amorphous LaAlO3, reaction Al-O + NH3 → Al-NH2 + H-O of one molecule with one Al-O bond, at one 1.79 Å bond picked as typical, with the attacked Al bonded to 4 O, and the leaving O to 2 Al and 1 La at angles of 93° and 126° to the bond
functional: r²SCAN on r²SCAN+rVV10 geometries
remark: not checked against measurements; a learned potential made the glass; other bonds change too; the search is unsure in glasses with a metal; includes a lasting rearrangement of the glass
energy of the molecule beside the bond before it reacts (relative to the free gas and the empty glass): 1.32 eV